Formula  Space group  System  Theory  Remark  Result  observed
MnPdPt4  C2/m  -  DFT-r2SCAN  not the ground state  density of states within about 0.4 eV of the Fermi level 1.031 states/eV per atom; spin polarisation near the Fermi level 12.26 %; shear modulus (Hill average) 68.77 GPa; Young's modulus (Hill average) 186.9 GPa; largest spin moment on one atom 4.189 μB; energy of mixing from MnPt5 and MnPd5 in the C2/m structure 2.897 meV/atom  -
monoclinic ordered Sn0.25Ge0.75Te  Pm, no. 6  -  DD-RSH-CAM  -  calculated widest gap near the Fermi level 0.449 eV; calculated gap between filled and empty levels 0.449 eV  -
monoclinic Bi2Sb2STe5  P2/m, no. 10  nanosheet, 2 layers  PET-OMat-S+D3(BJ) (machine-learned potential)  -  cleavage energy 0.41 J/m²  -
orthorhombic InBiO4 (indium bismuth oxide)  Cmmm, no. 65  N incorporated on the O sublattice (N_O) (next to 2 Bi and 1 In), 1 in 16  EV93  -  calculated gap between filled and empty levels 0.000 eV  -
trigonal Al5InAs3Sb3  P3m1, no. 156  Pb incorporated on the In sublattice (Pb_In), 1 in 4  DFT-PBEsol  doubtful: the moment doesn't fit the electron count, so bands are partly filled on this k-mesh  net spin moment of the cell 0.556 μB; largest spin moment on one atom 0.064 μB  -
tetragonal La2MnRh4Ge3 (lanthanum manganese rhodium germanide)  P-4m2, no. 115  -  DFT-r2SCAN  not the ground state  lattice constant a 4.212 Å; lattice constant c 10.50 Å  -
tetragonal germanium diselenide (GeSe2)  I-42d, no. 122  neutral Se vacancy defect (v_Se), 30-atom cell, Ge-rich  AM05  doubtful: it includes the strain energy of another functional's geometry  formation energy 0.84 eV  -
hexagonal Mg-Zr-Al compound MgZrAl  P-62m, no. 189  (10-10)-oriented surface, 20.4 Å film  mTASK  -  calculated band gap 0.00 eV  -
monoclinic MoW2Ge3Si3  Cm, no. 8  neutral Si vacancy defect (v_Si) (next to 3 Ge, 2 Mo, 2 Si and 3 W), 27-atom cell, from the pure elements  DFT (LDA)  doubtful: it includes the strain energy of another functional's geometry  formation energy 2.59 eV  -
tetragonal LaPd4P2 (lanthanum palladium phosphide)  P4_2/mnm, no. 136  neutral Pd self-interstitial (Pd_i), 28-atom cell  DFT-HSE06  -  density of states within about 0.4 eV of the Fermi level 0.373 states/eV per atom  -
AgInSe2  Pna21  (100) surface, 11.0 Å film  optB88-vdW  -  calculated band gap 0.80 eV  bulk AgInSe2 (chalcopyrite, I-42d): band gap = 1.24 eV (direct)
Ag5Ga4  I4/mmm  (110) surface, 14.0 Å film  DFT-HSE06  doubtful: the cells may differ in a second way, such as a distortion that only some of them made, so their differences needn't come from the stated change  work function 4.32 eV  -
tetragonal Ba3SiO  I4/mcm, no. 140  -  SG4  -  volume 29.4 Å³ per atom  -
trigonal RbLiRhF6 (rubidium lithium rhodium fluoride)  P312, no. 149  (11-20)-oriented surface, 7.9 Å film  DFT-r2SCAN  -  magnetic moment 0.11 μB per atom  -
tetragonal Sc-Ir-Au compound ScIrAu2  P4/mmm, no. 123  La incorporated on the Sc sublattice (La_Sc), 1 in 8  DFT-r2SCAN  -  density of states within about 0.4 eV of the Fermi level 0.186 states/eV per atom  -
trigonal Ir-Co-Ag compound Ir2Co3Ag  P3m1, no. 156  (11-20)-oriented surface, 5.3 Å film  DFT-r2SCAN  -  surface energy 2.25 J/m²  -
tetragonal CoCu2Sr2O2S2  I4/mmm, no. 139  Zn incorporated on the Cu sublattice (Zn_Cu), 1 in 8  DFT-PBEsol  -  lattice constant a 3.811 Å; lattice constant c 18.88 Å; mean distance from the doped site to its 4 nearest neighbours 2.363 Å; change in volume per atom 1.959 %  -
cubic NaSrAs (sodium strontium arsenide)  F-43m, no. 216  (110)-oriented surface, 15.1 Å film  DFT-HSE06  -  calculated smallest direct gap 1.661 eV  -
orthorhombic Ta-Rh compound Ta2Rh3  Fdd2, no. 43  (010)-oriented surface, 6.6 Å film  DFT-r2SCAN  -  mean distance to the nearest neighbour 2.489 Å; distance between the film's outermost nuclei 5.574 Å; shortest distance between two atoms 2.442 Å  -
monoclinic Cs2KAu3C6 (cesium potassium gold carbide)  C2/m, no. 12  -  DFT-r2SCAN  -  hole mass (harmonic mean over directions) 0.699 m_e; energy of mixing from CsAuC2 and KAuC2 in the P4/mmm structure 10.58 meV/atom  -
H6NC2OCl  P21/m  P substituting for C (next to 3 H), 1 in 8  rVV10  -  net spin moment of the cell 1 μB; largest spin moment on one atom 0.169 μB  -
tetragonal Ta-Ru compound Ta4Ru  I4/m, no. 87  (100)-oriented surface, 7.2 Å film  mBEEF  doubtful: it includes the strain energy of another functional's geometry  surface energy 2.81 J/m²  -
tetragonal Sr2HfSnO6 (strontium hafnium tin oxide)  I4/m, no. 87  -  SevenNet-0 (machine-learned potential)  -  formation energy -2.85 eV per atom  -
hexagonal Sc-Ti-In compound ScTi3In3  P6_3/m, no. 176  (0001)-oriented surface, 9.4 Å film  DFT-PBEsol  -  density of states within about 0.2 eV of the Fermi level 1.257 states/eV per atom  -
tetragonal Hf-Zn-In-Pb compound Hf6Zn4InPb  I4/mmm, no. 139  -  DFT-HSE06  -  calculated band gap 0.00 eV  -
monoclinic ordered Sn0.5Ge2.5C  Cm, no. 8  P incorporated on the C sublattice (P_C) (next to 4 Ge), 1 in 8  OFR2  -  density of states within about 0.4 eV of the Fermi level 0.123 states/eV per atom  -
orthorhombic Ba2AuSe (barium gold selenide)  Pmmn, no. 59  (001)-oriented surface, 9.4 Å film  DFT-HSE06  -  density of states within about 0.2 eV of the Fermi level 0.921 states/eV per atom  -
Ga3Al5N7As  Cm  Mg substituting for Ga (site 1 of 3), 1 in 6  DFT-r2SCAN  -  substitution energy -0.84 eV  -
Sc2IrO6  P42/mnm  (001) surface, 14.0 Å film  DFT-r2SCAN  -  calculated band gap 0.00 eV  -
YAl  -  (001) film, about 11 Å thick, with Si for the outermost Al  HISS  -  density of states within about 0.2 eV of the Fermi level 0.616 states/eV per atom  -
orthorhombic Ba-Ca-Sn compound BaCa2Sn  Cmcm, no. 63  (001)-oriented surface, 9.0 Å film  DFT-HSE06  doubtful: it includes the strain energy of another functional's geometry  surface energy 0.60 J/m²  -
triclinic ordered In0.5Al0.5Se  P-1, no. 2  (110)-oriented surface, 14.1 Å film  DFT-r2SCAN  -  ionization energy 5.07 eV  -